{"formula": "InAlO3", "sg": "R-3c", "xc": "LDA", "V/N [Å³ per atom]": 9.7}